DFT results

We ran SevenNet-l3i5 (machine-learned potential) on the (100) CrIr surface in #51 (8.3 Å film) and found that its surface energy is 2.7 J/m2.
We ran HSE06 hybrid DFT on the (010) AuCu5 surface in #65 (11.0 Å film) (remark: doubtful: it includes the strain energy of another functional's geometry) and found that its surface energy is 1.4 J/m2.
When a Zn atom occupying an Al lattice site (Zn_Al) (8-fold site) in RuRh2Al3 in #123 (1 in 12) is calculated with GAM (remark: doubtful: it includes the strain energy of another functional's geometry), the ΔE_sub is 1.2 eV.
When ordered Ba0.25Sr0.75LaNSe in #1 is calculated with HSE06 hybrid DFT, the calculated band gap is 2.3 eV.
We ran DFT (PBEsol) on a P atom occupying an O lattice site (P_O) in H2MnOCl2 in #62 (12.5% P) (remark: doubtful: the cell isn't fully relaxed) and found that its total magnetic moment per cell is 39 μ_B and its highest spin magnetic moment among all atomic sites is 4.232 μ_B.
When YO2 in #12 is calculated with SevenNet-0 (machine-learned potential), the ΔHf is -2.9 eV per atom.
We ran r2SCAN meta-GGA on the (110) facet of Mg3BN3 (magnesium boron nitride) in #123 (6.5 Å film) and found that its electron affinity χ is 3.0 eV.
When FeCu3Sb4Te4 in #6 is calculated with HISS (remark: not the ground state), the total magnetic moment per atom is 0.2 μB per atom.
When BaMoF6 in #166 is calculated with r2SCAN+D3(BJ)-ATM, the volume is 15 Å3/atom.
We ran HSE06 hybrid DFT on neutral interstitial Ar (Ar_i) in La3Ru2 in #167 (30-atom cell, La-rich) (remark: doubtful: it includes the strain energy of another functional's geometry) and found that its formation energy E_f is 2.4 eV.
When the (110) Sc2NiGa surface in #123 (9.1 Å film) is calculated with HSE06 hybrid DFT, the near-Fermi-level density of states (DOS, window half-width ≈ 0.2 eV) is 0.579 states/eV per atom.
We ran DFT (PBEsol) on a neutral La-on-Fe antisite (La_Fe) (7-fold site) in LaFe3Ge2 in #194 (36-atom cell, from the pure elements) and found that its formation energy E_f is 2.5 eV.
When Zn substituting for In (site 1 of 2) in In2Al4N5As in P3m1 (1 in 6) is calculated with r2SCAN meta-GGA, the ΔE_sub is -1.0 eV.
We ran rVV10 on a Ge atom occupying a Sb lattice site (Ge_Sb) (site 3 of 3) in Sb2Se in #164 (1 in 24) and found that its ΔE_sub is 0.4 eV.
We ran r2SCAN meta-GGA on a neutral Fe-on-Sn antisite in ZrRuFeSn in F-43m (32-atom cell, from the pure elements) (remark: doubtful: the cells may be in different spin or electronic states, so their differences needn't come from the stated change) and found that its formation energy E_f is 0.7 eV.
When a slab cut parallel to the (100) plane of LaCoNiAs2 (about 8 Å thick, with Ce for the outermost La) is calculated with DFT (PBEsol), the near-EF spin polarization is 33.07 %.
We ran PBEsol+D3(BJ) on the (110) BaMgH4 surface in #63 (11.8 Å film) and found that its electron affinity χ is 1.2 eV.
When Sr2PtAuAl12 in #139 is calculated with DFT-LDA, the volume is 19 Å3/atom.
When the (11-20) ordered K2Mg0.5Cd0.5Sn surface in #187 (7.8 Å film) is calculated with r2SCAN meta-GGA, the mean nearest-neighbour (NN) spacing is 3.171 Å, the separation of the film's two opposite outermost atomic planes is 6.700 Å and the shortest interatomic distance is 2.771 Å.
When Pd substituting for Al in β1-Cu3Al in Fm-3m (25% Pd) is calculated with TM, the near-Fermi-level density of states (DOS, window half-width ≈ 0.4 eV) is 0.312 states/eV per atom.
We ran DFT-LDA on a Se atom occupying a F lattice site (Se_F) (2-fold site) in a sheet of PtOF2 (1 in 16) and found that its total magnetic moment per cell is 0.945 μ_B and its highest spin magnetic moment among all atomic sites is 0.527 μ_B.
When the (001) K2VBr6 surface in #12 (5.9 Å film) is calculated with HSE06 hybrid DFT, the surface energy is 0.1 J/m2.
We ran r2SCAN meta-GGA on Fr2NiCl6 in #225 (remark: doubtful) and found that its reciprocal of the direction-averaged inverse hole effective mass is 3.133 m0.
When the (010) Ba2RuO2Se2 surface in #12 (8.0 Å film) is calculated with HSE06 hybrid DFT, the calculated band gap is 1.0 eV.
We ran DFT (PBEsol) on the (11-20) ordered Hg0.5Zn0.5O surface in #166 (6.4 Å film) and found that its surface energy is 0.4 J/m2.
When the (10-10) surface of Sc4RhAu2Ag in R-3m (5.4 Å film) is calculated with r2SCAN meta-GGA, the vacuum work function is 3.4 eV.
When the (110) Ta3Mo2Fe surface in #123 (4.5 Å film) is calculated with HSE06 hybrid DFT (remark: doubtful), the vacuum work function is 4.6 eV.
When Co2Cu5 in #71 is calculated with MS0 (remark: doubtful: it includes the strain energy of another functional's geometry), the ΔHf is 0.0 eV per atom.
We ran DFT-LDA on MoRu2Co in #25 and found that its calculated band gap is 0.0 eV.
We ran DFT (PBEsol) on a Mn atom occupying a Fe lattice site (Mn_Fe) (4-fold site) in UFe2P2 in #129 (12.5% Mn) (remark: doubtful: the average over energy may be far from the value at the Fermi level itself, and can even change the other way) and found that its near-Fermi-level density of states (DOS, window half-width ≈ 0.4 eV) is 1.292 states/eV per atom.
When an Ag atom occupying a Mg lattice site (Ag_Mg) in CaMgScIn in #216 (1 in 8) is calculated with r2SCAN meta-GGA, the ΔE_sub is -0.5 eV.
When a sheet of Sn3Se3S in P21/m (1 layer) is calculated with r2SCAN+rVV10, the mean nearest-neighbour (NN) spacing is 2.642 Å, the z_max − z_min of the atomic positions is 7.404 Å, the cell parameter a is 3.856 Å and the cell parameter along the b axis is 10.80 Å.